Calculations on monoclinic LiBO₂ with SevenNet-l3i5 (machine-learned potential) yield a formation energy of -2.4 eV/atom. As measured, it has a formation enthalpy of -1019.2 kJ/mol (monoclinic, 298 K).
With PBE, we obtain for Pt at the Li position in Li₂PNO₆ (R32) (dopant: Pt, 12.5%) a net spin moment of the cell of 1 μB and a largest spin moment on one atom of 0.725 μB.
With PBE, we obtain for the (10-10) surface of Ta2VC3 (P-3m1) (5.4 Å film) a mean distance to the nearest neighbour of 2.006 Å, a distance between the film's outermost nuclei of 4.189 Å and a shortest distance between two atoms of 1.939 Å.
Calculations on Mg2CdAg3 (P-3m1) with PBE yield a formation energy of -0.2 eV/atom.
Calculations on a neutral W vacancy in WMoS4 (R3m) (24-atom cell) with LDA yield a calculated gap between filled and empty levels of 0.000 eV.
Calculations on the (100) surface plane of Ta₂WMo₂ (C2/m) (13.1 Å thin film) with PBEsol yield a density of states within about 0.2 eV of the Fermi level of 0.740 states/eV per atom.
With PET-OMat-S (machine-learned potential), we obtain for ZrTiN (Pmn21) a volume of 14 Å³/atom.
Calculations on the (101) surface plane of tetragonal BaFe₂As₂ (3.8 Å thin film) with PBE (remark: doubtful) yield a mean distance to the nearest neighbour of 2.475 Å, a distance between the film's outermost nuclei of 3.107 Å and a shortest distance between two atoms of 2.273 Å.
Calculations on In at the Al position (site 2 of 3) in Hf₈Al₃Ge (P422) (1 out of 6) with PBE yield a density of states within about 0.4 eV of the Fermi level of 0.812 states/eV per atom.
With r2SCAN, we obtain for MnAl₁₂ (Im-3) a lattice constant a of 7.408 Å. In experiments on it, a = 7.5 Å (1/0 cubic approximant).
Calculations on the (010) surface plane of IrMoO₅ (Amm2) (7.9 Å thin film) with PBE yield a density of states within about 0.2 eV of the Fermi level of 0.334 states/eV per atom.
Calculations on ordered Mg₀.₅Cd₀.₅Se₀.₇₅S₀.₂₅ (Cm) with PBEsol yield a mean electronic relative permittivity of 5.709 and a long-wavelength refractive index (mean over directions) of 2.389.
Calculations on In₂Ga₄PSbAs₄ (Pm) with SevenNet-l3i5 (machine-learned potential) yield a volume of 26 Å³/atom.
With HSEsol, we obtain for ordered Sn₀.₂Si₀.₈C (Cm) a calculated widest gap near the Fermi level of 1.766 eV and a calculated gap between filled and empty levels of 1.766 eV.
Calculations on the (11-20) surface plane of ordered Hf₀.₅Ti₀.₅Si (R-3m) (7.6 Å thin film) with PBEsol yield a surface energy of 1.9 J/m2.
With PBEsol, we obtain for Ta2NbC3 (P-3m1) a formation energy of -0.7 eV/atom.
Calculations on the (100) surface of ZrO2 (Pca21) (5.3 Å film) with PBEsol (remark: doubtful: a label or description may not fit the structure that was computed) yield a mean distance to the nearest neighbour of 2.003 Å, a distance between the film's outermost nuclei of 4.496 Å and a shortest distance between two atoms of 1.999 Å.
With LDA, we obtain for neutral interstitial Cu in CdSiP₂ (P3m1) (36 atoms per supercell) a largest shift of a host atom of 0.405 Å.
With LDA, we obtain for a neutral N vacancy (site 5 of 8) in GeSi2N4 (Pm) (28-atom cell, from the pure elements) (remark: doubtful: it includes the strain energy of another functional's geometry) a formation energy of 6.1 eV.
Calculations on Cd3SSe2 (I-4m2) with r2SCAN yield a volume of 28 Å³/atom.
With LDA, we obtain for In6Al2P6SbAs (Cm) a mean electron effective mass of 0.06 m_e.
Calculations on a nanosheet of ordered GeS₀.₂₅Se₀.₂₅Te₀.₅ (Pm) (layer count 2) with r2SCAN yield a calculated smallest direct gap of 0.488 eV.
Calculations on a neutral Co vacancy (site 1 of 2) in RhCoNiAl₃ (Immm) (24 atoms per supercell) with PBEsol yield a density of states within about 0.4 eV of the Fermi level of 0.469 states/eV per atom, a net spin moment of the cell of 0.001 μB and a largest spin moment on one atom of 0.000 μB.
With PBEsol, we obtain for PtCuAl₄ (R-3m) a lattice constant a of 4.115 Å, a lattice constant c of 20.25 Å, a density of 6.150 g/cm³, a mean distance to the nearest neighbour of 2.500 Å and a shortest distance between two atoms of 2.481 Å.